Within DFT (r2SCAN), an O atom (bonded to 1 In and 3 Zn; 2.71 Å from the defect) at an O vacancy holding two H (charge 0; as two H on metals; the missing O was bonded to 1 In and 2 Zn; nearest metals Zn at 2.0 Å, In at 2.1 Å, Zn at 2.3 Å, In at 3.4 Å and In at 3.4 Å) in amorphous indium-zinc oxide (2:1 In:Zn) (remark: such values missed their lab check; a learned potential made the glass) is found to have a quadrupole coupling C_Q of ¹⁷O of -1.42 MHz and a field-gradient asymmetry η of 0.49.